A (131) slab of scandium titanium nitride (Sc5TiN6) (space group C2/m) (top layer Sc5TiN6, then Sc5TiN6) was studied in r2SCAN, where its tensile surface stress averaged over directions equals 3.1 N/m.
Within r2SCAN, a dilute Ru solute in ErCu4Al8 (space group I4/mmm) (remark: it replaces Cu) is found to have a heat of solution at saturation of 0.09 eV and a change of volume of 2.1 Å³ per solute atom.